Simulation summary

| compound | symmetry | functional | dNN(B–B) [Å] | dNN(Co–B) [Å] | dNN(Mn–B) [Å] |
|---|---|---|---|---|---|
| MnCoB₂ | No. 26 | r2SCAN meta-GGA | 1.80 | 2.11 | 2.13 |